Simulation summary

We ran r2SCAN ΔSCF on r2SCAN+rVV10 geometries on a surface Zr atom (bonded to 6 O, and to N of the adsorbate; 1.3 Å below the adsorbate-free surface's top heavy atom) beside intact adsorbed benzotriazole on (1̄11)-oriented monoclinic ZrO₂ after surface hydroxylation (4.5 × 10¹⁴ OH/cm² in bridging sites) (coverage 0.75 × 10¹⁴ cm⁻²) (remark: its lab check passed, but had no case like this; at best metastable, as a reacted form is lower; a bond of the surface opens; less sure for a transition metal in a compound) and found that its XPS chemical shift of Zr 3d5/2 from the substrate component is 0.23 eV, its Zr 3d5/2 initial-state shift vs. the substrate line is 0.20 eV and its Zr 3d5/2 XPS shift due to final-state effects, measured from the substrate's own peak is 0.03 eV.